crystal & symmetry & case & method & remark & result \\
\hline
rock-salt lead selenide & - & Pt$_{\mathrm{Pb}}$ center & DD-RSH-CAM & - & nearest-neighbor Pt-Se distance (charge state 0) 2.51 angstrom; Pt displacement from the ideal lattice site, charge state 0 0.00 angstrom \\
cubic ordered Mg$_{0.25}$Zn$_{0.75}$Se & P-43m, no. 215 & Pt$_{\mathrm{i}}$ center, alloy with ordered site occupancies & DFT (r2SCAN) & this charge state isn't settled & nearest-neighbor Pt-Se distance (charge state +2) 2.60 angstrom \\